With r²SCAN, we obtain for Mg$_2$NiIr$_5$B$_2$ [#127] (remark: the magnetic order is undecided) a net magnetization of 0.00 μB/atom.
Calculations on LiCu$_5$I$_6$ [#156] with r²SCAN with independent particles and HSE06's gap, where absorption reaches 1 per μm yield an absorption onset (α = 1 μm⁻¹) of 3.20 eV.
With r²SCAN, we obtain for a CaAg$_{10}$Al$_2$(0 1 0) slab [#69] a workfunction of 4.09 eV.
With r²SCAN+rVV10, we obtain for MgCdZn$_2$Se$_4$ [#82] a bulk modulus K of 59 GPa.
With r²SCAN+rVV10, we obtain for Mg$_2$In$_2$S$_5$ [#164] a r2SCAN-BTE κ$_l$ ∥ a at 300 K of 7.90 W/(m·K), a phonon thermal conductivity along b at 300 K from r²SCAN Boltzmann transport calculations of 7.90 W/(m·K), a lattice thermal conductivity along [001] at 300 K obtained by solving the BTE with r2SCAN force constants of 1.34 W/(m·K), a phonon MFP at 50% of cumulative κ$_L$ at 300 K from the Boltzmann transport equation with r2SCAN of 34.3 nm, an isotopically pure average lattice thermal conductivity at 300 K (r2SCAN, BTE) of 5.77 W/(m·K) and a four-phonon scattering rate of heat-carrying phonons normalized to their total rate at 300 K (Boltzmann equation, r2SCAN functional) of 11.9 %.
With r²SCAN+U, we obtain for Sr$_3$Mo$_2$O$_7$ [#15] a volume per atom of 13.8 Å³/atom.
Calculations on FeTi$_2$O$_2$(PO$_4$)$_2$ [#14] with r²SCAN+U yield a MFP above which phonons contribute half of κ$_L$ at 300 K from the Boltzmann transport equation with r²SCAN+U of 14.4 nm, a four-phonon scattering fraction for heat-carrying modes at 300 K from the Boltzmann transport equation with r2SCAN+U of 9.0 % and a ratio of polycrystalline (50 nm grains) to single-crystal lattice thermal conductivity at 300 K in r2SCAN+U of 73.7 %.
With r²SCAN+U, we obtain for NaNiB3O7 [Cmme] (remark: with a line 98% as strong at 1187 cm⁻¹) a position of the strongest IR band of 964 1/cm.